Calculated properties

Crystal  Space group  System  Functional  Remark  Result
m-HfO2  -  substitutional Tc impurity at the Hf site, net magnetization 1 μB (q = -2), 0 μB (q = -3)  r2SCAN meta-GGA  one charge is never the lowest (negative U); a lower electronic state was found; such values missed their lab check  relaxation energy (charge -2, from the geometry of charge -3) 1.26 eV; relaxation energy (charge -3, from the geometry of charge -2) 1.21 eV
YAl3N4  No. 8  point defect Ni_Al, an ordered alloy, on the 2a site with 4 N neighbours at a mean 1.96 Å  r2SCAN meta-GGA  -  local moment on the Ni atom (charge -2, in its PAW sphere) 0.87 μB
aqueous Mo-O scission with H2PO4⁻ as the etching species (MoO2(OH)-OMoO2OH cluster for MoO3)  -  3 further explicit waters, etchant at 1 mol/L, a path on which the metal first binds the new group  ωB97M-V/SMD//B3LYP-D4  this method missed its lab check; the vibrations don't confirm a saddle; the metal has fewer neighbors than in many solids, so may react far more easily than its film; the metal may hold too few waters; ωB97M-V's barriers on metals are below measured ones; forms with a further bridge, which can be much lower, were left out  Gibbs energy barrier at 25 °C (largest rise from the reactants or any minimum reached first) 34.9 kJ/mol; log10 of the Eyring rate per bond in s⁻¹ (25 °C, 1 mol/L of etchant) 6.7
OH-terminated a-InGaZnO4 (rearranged) after substitution of Cl for 1.7 OH per nm²  -  reaction OH(surface) + 1/2 Cl2(g) → Cl(surface) + 1/2 O2(g) + 1/2 H2(g), 1.16 nm² cell  r²SCAN+rVV10  not checked against measurements; one patch of a glass that a learned potential made  mean reaction energy (from zero up to this coverage) 0.73 eV